{"formula": "GeSi2C2Sn", "sg": "P3m1, trigonal", "xc": "PET-OMat-S (machine-learned potential)", "GH [GPa]": 65.25, "VRH Young's modulus [GPa]": 163.1, "elastic constant C11 [GPa]": 184.7, "elastic constant C12 [GPa]": 53.98, "elastic constant C13 [GPa]": 67.56, "elastic constant C33 [GPa]": 238.5}